Task: estimate the PBEsol result for Sc2YGa2InN6 (No. 38) (remark: doubtful: the cell and its end members may not have kept one structure).
Answer: alloy formation enthalpy from the Amm2 parent compounds InGa2Sc3N6 and InGa2Y3N6 12.28 meV atom⁻¹

Q: What does PBEsol give for InGa2Y2ScN6 (Amm2) (remark: doubtful: the cell and its end members may not have kept one structure)?
A: The alloy formation enthalpy from the Amm2 parent compounds InGa2Sc3N6 and InGa2Y3N6 is -5.449 meV atom⁻¹.